DFT results

Formula; Space group; System; Theory; Result
Sr3Cu2Fe2O5Se2; I4/mmm; -; DFT (r2SCAN); "rms displacement of O along c at 298 K 0.108 Å; rms displacement of O perpendicular to c at 298 K 0.093 Å; rms displacement of Se along c at 298 K 0.098 Å; rms displacement of Se perpendicular to c at 298 K 0.088 Å"
GaAlSe3; Cc; -; r²SCAN+rVV10; "minimum aluminum–selenium bond distance d_min 2.32 Å; minimum gallium–selenium bond distance d_min 2.34 Å"
DyIr2Si2; I4/mmm; -; DFT (r2SCAN); "resistivity ρ_a at T = 300 K 26 μΩ·cm; electrical resistivity along the c axis at 300 K 12 μΩ·cm"
CuInTe2; I-42d; electrons; HSE06 with spin–orbit coupling; "thermopower S with 1e+18 carriers/cm³ at 900 K -384 μV/K; thermopower S with 1e+19 carriers/cm³ at 900 K -226 μV/K; thermopower S with 1e+20 carriers/cm³ at 900 K -162 μV/K"
α-lithium orthoborate; -; electrons in the conduction band; r²SCAN with spin–orbit coupling; "thermopower S with 1e+18 carriers/cm³ at 900 K -597 μV/K; thermopower S with 1e+19 carriers/cm³ at 900 K -400 μV/K; thermopower S with 1e+20 carriers/cm³ at 900 K -210 μV/K; thermopower S with 1e+21 carriers/cm³ at 900 K -61 μV/K"
SrBi2O4; C2/m; -; r²SCAN and r²SCAN+rVV10; static dielectric constant κ 15.1
BaSr2S3; P-3m1; at 600 K; r²SCAN+rVV10; "κ_lat 2.8 W m-1 K-1; lattice contribution to thermal conductivity in the isotopically pure limit 2.8 W m-1 K-1; phonon thermal conductivity κ_ph in grains of size 100 nm 2.0 W m-1 K-1; lattice thermal diffusivity 2.0 mm²/s; constant-volume heat capacity 1.41 MJ/(m³ K); specific-heat-weighted anharmonic phonon linewidth in percent of frequency 3.3"
half-Heusler NbRhSn; -; -; DFT (r2SCAN); "√⟨u²⟩ per Cartesian component for Nb at 0 K 0.033 Å; √⟨u²⟩ per Cartesian component for Rh at 0 K 0.032 Å; √⟨u²⟩ per Cartesian component for Sn at 0 K 0.033 Å"
Cu3PS4 (copper thiophosphate); I-42m; -; DFT (r2SCAN); "peak center of the strongest Raman line 361 cm⁻¹; area fraction of the most intense Raman line in per cent 50; differential Raman cross section per unit volume of the strongest line 23000 ×10⁻⁹ per cm per sr; total Raman scattering efficiency 46000 ×10⁻⁹ per cm per sr; directionally averaged high-frequency permittivity 9.10"
ordered Ba0.8Sr0.2Te; R-3m; -; r²SCAN with spin–orbit coupling; intrinsic charge-carrier density (n_i, 900 K) 2.3e+15 per cm³
Pd6ScO8; Fm-3m; -; DFT (r2SCAN); maximum phonon energy 80 meV
PdSnS3; C2/m; electrons in the conduction band; r²SCAN with spin–orbit coupling; peak thermoelectric power factor per relaxation time at 600 K for a thermopower magnitude of 100 μV/K or more 21 ×10¹⁰ W/(m K² s)